Calculated properties

formula & theory & remark & γGB [J m⁻²] \\
\hline
Σ7 (0001) twist grain boundary in hcp Ti & RPBE & the same calculation in r2SCAN missed its lab check & 0.355 \\
the (11-26)[1-100] symmetric tilt grain boundary in hcp Hf & RPBE & the same calculation in r2SCAN missed its lab check; a lower structure may exist & 0.796 \\